Computed values

tetragonal LuTi₂Ni₄Pd₅ (space group P4/mmm), (001) surface plane, no spin; r2SCAN; surface energy 1.95 J/m²